Calculated properties

the gas-phase dissociation GaMe2(NH2) → GaMe2 + NH2 was studied in ωB97M-V//ωB97X-D3(BJ) (remark: not checked against measurements), where its D_0 equals 3.98 eV.